First-principles data

pristine TiN(100), reaction Mo(cht)(CO)3 → C10H7MoO3* + H* (by C-H scission, on the surface's metal atoms; Mo(cht)(CO)3 = tricarbonyl(cycloheptatriene)molybdenum) at a full inhibitor layer of ethanol (bound by EtOH → C2H5O* + ½ H2; 6.7 per nm²), 1.78 nm² periodic slab, gas held at 10 Pa / transition-state theory on r²SCAN+rVV10 (remark: not checked against measurements; from a constrained structure, not a true saddle; its electronic state is in doubt; other bonds change too; with estimated vibrations) / lg(A/s⁻¹) for the forward reaction of the adsorbed reactant, T = 250 °C 10.8 / log10[k(250 °C)/s⁻¹] for the adsorbed precursor state reacting -16.2
a-SiO2 slab with 4.1 surface OH per nm², reaction O-[C3H9Si]* + Al(iBu)3 → O-Al(iBu)2* + [C3H9Si]iBu (Al(iBu)3 = triisobutylaluminium) at a full inhibitor layer of (dimethylamino)trimethylsilane (bound by SiMe3(NMe2) + H* → SiC3H9* + C2H7N; 2.8 per nm²), less one molecule per cell,, supercell area of 1.45 nm² / HSE06-D3(BJ)//r²SCAN+rVV10 (remark: not checked against measurements; one patch of a glass that a learned potential made; the slab has a lower form) / apparent barrier (transition state vs. separated reactants) 1.48 eV / activation energy from the adsorbed state 2.59 eV
aminated monoclinic HfO2(001) surface with 3.8 NH2 and 3.8 OH groups per nm² (all in bridging sites), reaction O-H* + HfCl4 → O-HfCl3* + HCl at a full inhibitor layer of aniline (bound by aniline + NH2* → C6H6N* + NH3; 3.8 per nm²), supercell area of 1.06 nm² / HSE06-D3(BJ)//r²SCAN+rVV10 (remark: not checked against measurements; from a constrained structure, not a true saddle; the slab has a lower form; the true top may be higher) / apparent barrier (transition state vs. separated reactants) 1.39 eV / activation energy from the adsorbed state 2.29 eV / transition-state energy difference between the inhibited and uninhibited surfaces (inhibited − uninhibited, each at its best site) 2.86 eV
bare (110) face of tungsten, reaction C8H18O3P* + H2O → OctPO3H2 + OH* at a full inhibitor layer of octylphosphonic acid (bound by OctPO3H2 → PC8H18O3* + ½ H2; 5.4 per nm²), 1.48 nm² periodic slab, gas held at 10 Pa / transition-state theory on optB88-vdW//r²SCAN+rVV10 (remark: r2SCAN+rVV10 missed its lab check on layers' densities and losses; the loss may only thin the layer; with estimated vibrations) / log10 of the net turnover frequency in s⁻¹ at 150 °C, neglecting competing reactions -19.0 / log10 of the net turnover frequency in s⁻¹ at 250 °C, neglecting competing reactions -13.1 / log10 of the net turnover frequency in s⁻¹ at 350 °C, neglecting competing reactions -9.1 / log10 of the net turnover frequency in s⁻¹ at 450 °C, neglecting competing reactions -6.3